Computed values

With r2SCAN+rVV10, we obtain for monoclinic Ra5GeBr5 in #12 an average Bader volume of Ra of 36.4 Å³, an average Bader volume of Ge of 55.2 Å³ and an average Bader volume of Br of 46.1 Å³.
With r²SCAN, we obtain for cubic MgZn4Ge in #216 a free-carrier plasma energy without interband screening of 7.86 eV, a lowest plasmon energy ħω_pl of 13.42 eV, a plasmonic figure of merit −ε′/ε″ at 633 nm of 1.2, a percentage of solar radiation absorbed by an opaque slab of 17 %, a visible light transmission (VLT) through a 10 nm film of 10 % and a mean imaginary part of the interband dielectric function from 800 to 2500 nm of 82.
Calculations on Y5CoIn2 in Pbam with r²SCAN yield an EFG Vzz (Co) of 3.23 ×10²¹ V/m², a ηQ(Co) of 0.34, an unsigned quadrupole coupling constant (QCC) of Co of 32.8 MHz, a Co NQR frequency ν_NQR (highest line) of 6.94 MHz, an EFG Vzz (In) of 11.3 ×10²¹ V/m² and a ηQ(In) of 0.04.
With r2SCAN+rVV10, we obtain for monoclinic CsAg2CuS2 in #12 a Cu–S nearest-neighbor distance of 2.14 Å, an Ag–S nearest-neighbor distance of 2.39 Å and a Cs–S nearest-neighbor distance of 3.56 Å.
With r²SCAN, we obtain for tetragonal Pt2AuZn5 in #139 a calculated band gap of 0.00 eV.
Calculations on tetragonal NbRu4Sn3 in #139 with r²SCAN yield a bulk modulus (K) of 209 GPa.
With HSE06, we obtain for tetragonal K4PdO4 in #87 a largest magnitude of the magnetisation integrated over one Pd-centred atomic sphere of 0.70 μ_B and a largest magnitude of the magnetisation integrated over one O-centred atomic sphere of 0.28 μ_B.
Calculations on triclinic Y6FeBr10 in #2 with r2SCAN+rVV10 yield an average Bader volume of Y of 16.5 Å³, an average Bader volume of Fe of 30.7 Å³ and an average Bader volume of Br of 37.9 Å³.
With r²SCAN, we obtain for rhombohedral BaRh2Cu in #160 a G-modulus of 30.1 GPa, a modulus of elasticity in tension of 80.2 GPa, a transverse contraction ratio of 0.33, a ρ of 7.49 g/cm^3, a bulk modulus (K) of 73.5 GPa and an elastic anisotropy index Aᵁ of 7.0.
Calculations on tetragonal Ba2Pt4Ga3Sn in #115 with r²SCAN yield an energy width ΔE of the hyperbolic window of 0.00 eV and a mean imaginary part of the interband dielectric function from 800 to 2500 nm of 36.
With HSE06, we obtain for rhombohedral Cs2LiNp3O12 in #166 a calculated smallest direct band-gap energy Eg,dir of 2.74 eV, a calculated SOC-corrected band gap of 2.30 eV and a calculated minimum direct band gap with spin-orbit coupling of 2.30 eV.
Calculations on Rb2LiVF6 in Fm-3m with r2SCAN+U yield a V local moment of 1.55 μ_B.